We ran hybrid DFT (HSE06) on a (110) slab of intermetallic Nb3Au2 (I4/mmm) (4.8 Å film) and found that its computed band gap is 0.00 eV.

When Mg substituting for Sn (next to 4 Si) in Si2GeSn (P1) (1 in 8) is calculated with hybrid DFT (HSE06) (remark: doubtful), the computed gap between filled and empty levels is 0.456 eV.

We ran HSE12s on the (11-20) surface of Hf3N (R-3c) (11.0 Å film) (remark: doubtful: it includes the strain energy of another functional's geometry) and found that its surface energy is 2.69 J/m2.

We ran TM on SiO2 (Cmc21) and found that its computed widest gap near the Fermi level is 5.506 eV and its computed gap between filled and empty levels is 5.506 eV. Experiment gives SiO2 (amorphous, fused silica) a band gap of 8.9 eV.

We ran hybrid DFT (HSE06) on NiZn13 (C2/m) and found that its computed band gap is 0.00 eV.

When a Cd dopant on a Zn site in copper zinc arsenide (CuZnAs) (F-43m) (1 in 8) is calculated with MS-B86bl (remark: doubtful: it includes the strain energy of another functional's geometry), the substitution energy is 0.37 eV.

We ran PBEsol+SOC on a (001) surface slab of neodymium telluride (NdTe) (about 10 Å thick, with Mn for the outermost Nd) and found that its magnetic moment is 2.18 μB/atom.

When a (11-20) slab of intermetallic Ru3Ir (P-6m2) (8.1 Å film) is calculated with vdW-DF-cx, the density of states within about 0.2 eV of the Fermi level is 1.452 states/eV per atom.

We ran SevenNet-l3i5+D3(BJ) (machine-learned potential) on IrSF (P3m1) (remark: without LO-TO splitting) and found that its highest zone-center phonon is 429 cm-1.

We ran DFT-PBEsol on palladium selenide (Pd3Se4) (C2/m) and found that its volume is 18.9 Å³/atom.

When a Sn dopant on a Bi site in CoBiAsO5 (P-1) (1 in 4) is calculated with PBEsol+DMFT, the largest lasting moment of a d shell in the paramagnet is 2.864 μB and the largest instantaneous moment of a d shell is 2.893 μB.

We ran DFT (LDA) on a (100) slab of zirconium niobium nitride (ZrNb2N) (P4/nmm) (9.8 Å film) and found that its work function is 3.71 eV.

When a (110) slab of elpasolite Rb2NaNiF6 (5.9 Å film) is calculated with DFT (r2SCAN), the ionization potential is 6.30 eV.

We ran HSE12 on sodium lutetium oxide (NaLuO2) (R-3m) and found that its computed smallest direct gap is 6.018 eV.

We ran DFT-PBEsol on an In dopant on a Sn site in intermetallic Zr3Nb2Sn3 (P63/mcm) (1 in 12) and found that its density of states within about 0.4 eV of the Fermi level is 0.686 states/eV per atom.

When a (100) slab of nickel germanide (Ni5Ge) (C2/m) (3.7 Å film) is calculated with DFT-PBEsol, the magnetic moment is 0.35 μB/atom.